RPBE on rescaled rev-vdW-DF2 geometries predicts that H diffusing outward at the Ru(0001) surface (15.7 at./nm² of adsorbed H (9 per simulation cell), weakest-bound atom migrating from the deeper (2.15–4.3 Å) to the shallower (≤ 2.15 Å) subsurface region, most stable site in each, others as surface spectators) (remark: not checked against measurements; not the effective barrier, as the route passes a lower minimum that would trap the atom) has an ETS − EIS without zero-point energy of 0.65 eV.

rev-vdW-DF2 predicts that outward diffusion of N at the Al/Rh-terminated RhAl(110) surface (1.3 N atoms/nm², from its most stable site 2.15 to 4.3 Å deep to that up to 2.15 Å deep) (remark: not checked against measurements; not the effective barrier, as the route passes a lower minimum that would trap the atom) has an ETS − EIS without zero-point energy of 0.35 eV.

r2SCAN+rVV10 on rescaled rev-vdW-DF2 geometries predicts that S out-diffusion at the Si/Ti-terminated C54-TiSi2(131) surface (axes a < b < c, 1.4 S atoms/nm², from its most stable site 2.15 to 4.3 Å deep to that on the surface) (remark: not checked against measurements; a host atom moved far off its site; metastable, as a structure with a displaced host atom lies over 1 eV lower; a lower minimum on the inner side makes the barrier from there higher; the saddle leads to a state with a displaced host atom; not the effective barrier, as the route passes a lower minimum that would trap the atom) has an ETS − EIS without zero-point energy of 0.25 eV.

r2SCAN+rVV10 on rescaled rev-vdW-DF2 geometries predicts that outward diffusion of O at the Si-terminated IrSi(011) surface (axes b < a < c, the most weakly bound atom of an adsorbed layer of 5.1 O atoms/nm² (4 per cell), with the others left on the surface, from its most stable site 2.15 to 4.3 Å deep to that up to 2.15 Å deep) (remark: not checked against measurements; the layer reconstructs the surface, and other reconstructions may be lower; a whole plane shifted sideways, so it may depend on the slab's size; metastable, as a structure with another adatom moved lies lower; the saddle leads to a state with a displaced host atom; the saddle leads to a state with another adatom moved; not the effective barrier, as the route passes a lower minimum that would trap the atom) has an ETS − EIS without zero-point energy of 0.83 eV.

RPBE on rescaled rev-vdW-DF2 geometries gives outward diffusion of O at the Ir(100) surface (1.7 O atoms/nm², from its most stable site 2.15 to 4.3 Å deep to that up to 2.15 Å deep) (remark: not checked against measurements; the real surface reconstructs, unlike this one; the saddle leads to a state with a displaced host atom; not the effective barrier, as the route passes a lower minimum that would trap the atom) an ETS − EIS without zero-point energy of 0.70 eV.

BEEF-vdW on rescaled rev-vdW-DF2 geometries gives outward diffusion of S at the Si-terminated tetragonal MoSi2(112) surface (1.2 S atoms/nm², from its most stable site 2.15 to 4.3 Å deep to that up to 2.15 Å deep) (remark: not checked against measurements; metastable, as a structure with a displaced host atom lies over 1 eV lower; the saddle leads to a state with a displaced host atom; not the effective barrier, as the route passes a lower minimum that would trap the atom) an ETS − EIS without zero-point energy of 0.91 eV.